First-principles data

NbTi2Te6 (C2/m) by DFT (LDA) -> electronic density of states near the Fermi level (within about 0.2 eV) 0.627 states/eV per atom
orthorhombic Rb2K4SbBi (No. 38) by MACE-MPA-0+D3(BJ) (machine-learned potential) -> average volume per atom 44.5 A^3/atom